Simulation summary

compound	space group	system	method	remark	result
OH- and NH-terminated β-Si3N4(0001) (6.0 OH/nm², 6.0 NH/nm²)	-	reaction O-H* + Ru(tmm)(CO)3 → O-Ru(CO)3(tmm·H)* (Ru(tmm)(CO)3 = tricarbonyl(trimethylenemethane)ruthenium) at a full inhibitor layer of (dimethylamino)trimethylsilane (bound by SiMe3(NMe2) + H* → SiC3H9* + C2H7N; 2.0 per nm²), 1.50 nm² supercell, gas pressure 10 Pa	transition-state theory on ωB97M-V//r2SCAN+rVV10	not checked against measurements; no saddle was found; the product can fall back, so it assumes a further step that takes 1 s; the products lie above the transition state; the slab has a lower form; with estimated vibrations	log10(r_net / s⁻¹) per site at 150 °C, competing reactions neglected -31.4; log10(r_net / s⁻¹) per site at 250 °C, competing reactions neglected -28.1; log10(r_net / s⁻¹) per site at 350 °C, competing reactions neglected -25.9
amorphous InGaZnO4 (cooled at 270 K/ps)	-	In atom (neighbours O at 2.09, 2.16, 2.21, 2.24 and 2.25 Å; H at 1.97 Å; nearest metal In at 3.19 Å; 1.97 Å from the defect) at an O vacancy holding one H (charge 0; as H on metal; the missing O was bonded to 2 In and 1 Ga; nearest metals In at 2.0 Å, Zn at 2.2 Å, Zn at 2.6 Å, Zn at 2.7 Å and Ga at 2.9 Å)	LAK on r2SCAN geometries	not checked against measurements; a learned potential made the glass; it may ionize in a larger cell; the isotropic part lacks core polarization	isotropic hyperfine parameter a for In-115 42.4 MHz; A_min(¹¹⁵In) (hyperfine principal value of smallest magnitude) 36.8 MHz; A_mid(¹¹⁵In) (hyperfine principal value of intermediate magnitude) 37.8 MHz; A_max(¹¹⁵In) (hyperfine principal value of largest magnitude) 52.5 MHz
B* on Rh(111)	-	-	rev-vdW-DF2	this method missed its lab check	formation energy relative to BH3(g) and H2(g) -1.29 eV
O-site N dopant in amorphous InGaZnO (In/Ga/Zn = 2/1/1)	-	charge -1, as a nitride ion, with N bonded to Ga at 1.84 Å, Ga at 1.87 Å, In at 2.02 Å	r2SCAN	a learned potential made the glass	wavenumber of the highest harmonic normal mode of the defect in a frozen host 782 1/cm; Bader charge of that N -1.58 e
short-circuited TiB2(0001)/GaN(0001)/TiB2(0001) capacitor with a wurtzite film and Ti-terminated electrodes	-	8 cation planes thick, AlB2-type TiB2 strained to fit the film, abrupt single-domain model, at the interface that the polarization points away from	r2SCAN+rVV10	not checked against measurements; the electrode is strained by up to 5.2%	areal density of contacts between nitrogen in the film and titanium in the electrode 11.4 per nm²; shortest contact distance between film N and electrode Ti atoms 1.99 Å; mean interfacial bond length between film N and electrode Ti 1.99 Å; areal density of contacts between gallium in the film and titanium in the electrode 34.2 per nm²; shortest contact distance between film Ga and electrode Ti atoms 3.19 Å; mean interfacial bond length between film Ga and electrode Ti 3.20 Å
dried amorphous SiO2 surface exposing strained Si sites (free OH density 1.4 nm⁻²)	-	reaction SiH3Me → SiH2Me* + H* (opening one of the surface's Si-O bonds; SiH3Me = methylsilane), 1.45 nm² supercell, gas pressure 10 Pa	transition-state theory on optB88-vdW//r2SCAN+rVV10	r2SCAN+rVV10 missed its lab check on sticking probabilities; one patch of a glass that a learned potential made; the product can fall back, so it assumes a further step that takes 1 s; the slab has a lower form	log10(r_net / s⁻¹) per site at 150 °C, competing reactions neglected 1.3; log10(r_net / s⁻¹) per site at 250 °C, competing reactions neglected 1.0; log10(r_net / s⁻¹) per site at 350 °C, competing reactions neglected 0.4; log10(r_net / s⁻¹) per site at 450 °C, competing reactions neglected -1.2
an isolated pair of neutral Be and I atoms	-	lowest electronic state found	scalar-relativistic r2SCAN	-	HOMO energy at 0.45 Å -2.47 eV; HOMO energy at 0.5 Å -2.36 eV; HOMO energy at 0.6 Å -2.14 eV; HOMO energy at 0.7 Å -2.01 eV; HOMO energy at 0.8 Å -2.16 eV; HOMO energy at 0.9 Å -2.49 eV
F in place of O in a stack of (010) monoclinic HfO2 between (110) W electrodes	-	interface 1, m-HfO2 side, 9.7 Å from the electrode's surface plane, site bonded to 3 Hf, 9.4×10¹³ /cm²	r2SCAN	one site in one model; not checked against measurements	E_f at the electrode's EF (F2 and O2 molecule references) 0.40 eV
gas-phase reaction RuF5 + H2 → RuHF4 + HF	-	-	ωB97M-V//PBE0-D3(BJ)	not checked against measurements; oxidative addition wasn't searched	enthalpy of activation at 298 K (one step, relative to separated reactants) 47.0 kJ mol⁻¹; one-step free-energy barrier at T = 298 K and p = 1 bar, measured from the isolated reactants 82 kJ mol⁻¹; one-step free-energy barrier at T = 500 K and p = 1 bar, measured from the isolated reactants 106 kJ mol⁻¹; one-step free-energy barrier at T = 700 K and p = 1 bar, measured from the isolated reactants 131 kJ mol⁻¹
ZrN (zirconium nitride)	Fm-3m	C trapped at a vacancy of N, 6-fold Zr-coordinated C, relative to the defect-free host, chemical potentials of diamond and pure N	r2SCAN	not checked against measurements	solution energy E_sol excluding zero-point energy 1.39 eV
an isolated pair of neutral Cu and In atoms	-	lowest electronic state found, classical scattering by the repulsive part of the potential, by centre-of-mass energy	scalar-relativistic ωB97M-V	not checked against measurements	momentum-transport cross section for collisions at 100 eV 4.39 Å²; momentum-transport cross section for collisions at 300 eV 2.79 Å²; momentum-transport cross section for collisions at 1000 eV 1.50 Å²; momentum-transport cross section for collisions at 3000 eV 0.803 Å²
gas-phase reaction GaMeF2 → GaF2 + Me	-	-	a collision-limit estimate on ωB97M-V//PBE0-D3(BJ)	not checked against measurements	log10 of the upper-bound first-order rate constant (s⁻¹) in the high-pressure limit at 200 °C -18.2; log10 of the upper-bound first-order rate constant (s⁻¹) in the high-pressure limit at 300 °C -11.9; log10 of the upper-bound first-order rate constant (s⁻¹) in the high-pressure limit at 400 °C -7.5
fluorinated monoclinic ZrO2(-111) surface at a F coverage of 18.0 nm⁻²	-	reaction Zr* + 4 F* + HCl(g) → Zr vacancy + ZrF3Cl(g) + HF(g) at a top Zr atom (originally bonded to already come out onto the surface, 6.4 Å from its site, and has 6 F), with surface reconstruction, 1.33 nm² surface cell	RPBE//r2SCAN+rVV10	r2SCAN+rVV10 missed its lab check on which materials etch; the surface has many rebuilt forms, and lower ones may exist; the surface is metastable, as it has a lower form	overall reaction energy per atom removed 1.13 eV
the gas-phase dissociation SnH3(OH) → SnH2(OH) + H	-	-	ωB97M-V//ωB97X-D3(BJ)	not checked against measurements	bond strength (BDE, 0 K) 3.14 eV
amorphous HfO2 film surface with an areal OH density of 6.7/nm²	-	reaction O-H* + Ru(EtCp)2 → O-Ru(EtCp)* + EtCpH (Ru(EtCp)2 = bis(ethylcyclopentadienyl)ruthenium) at a full inhibitor layer of acetic acid (bound by AcOH + OH* → C2H3O2* + H2O; 6.7 per nm²), less one molecule per cell,, 1.19 nm² supercell	r2SCAN+rVV10	a surface atom is drawn up, over an unknown barrier; an unconfirmed saddle; one patch of a glass that a learned potential made	Bader partial charge on the reacting O atom in the transition-state structure -1.20 e; Bader partial charge on the reacting H atom in the transition-state structure 0.38 e; Bader partial charge on the reacting Ru atom in the transition-state structure 0.82 e; Bader partial charge on the reacting C atom in the transition-state structure -0.17 e
adlayer of Cp on Si-terminated ZrSi2(021) (axes c < a < b)	-	surface cell area 0.92 nm²	r2SCAN+rVV10//rev-vdW-DF2	not checked against measurements	average formation energy per adsorbate with respect to CH4 and H2 gases, 1.1 adsorbates/nm² 5.70 eV; average formation energy per adsorbate with respect to CH4 and H2 gases, 2.2 adsorbates/nm² 5.87 eV; average formation energy per adsorbate with respect to CH4 and H2 gases, 3.3 adsorbates/nm² 6.19 eV; average formation energy per adsorbate with respect to CH4 and H2 gases, 4.4 adsorbates/nm² 6.36 eV